Simulation summary

a shorted capacitor of polar (Pca21) Hf0.5Zr0.5O2 (001) between Ta-ended TaN(111) electrodes (8 cation planes thick, ordered alloy, rock-salt TaN strained to fit the film, abrupt single-domain model, polarization counted from cubic fluorite, with 1/2 O removed for each outermost cation at its top interface, polarized toward the top interface) was studied in PBEsol on r2SCAN+rVV10 geometries (remark: not checked against measurements; an electrode reconstructed; an electrode reconstructed in the reference capacitor; includes any change in the interface's reconstruction), where its energy relative to the stoichiometric interface (O2 reference at 0 K, uncorrected) equals 5.08 eV per O removed.